* NiPd3AgCuIn2 (Pm, monoclinic): AM05 (remark: doubtful: it includes the strain energy of another functional's geometry) formation energy referenced to the Pm phases of Ni4AgCuIn2 and Pd4AgCuIn2 11.78 meV/atom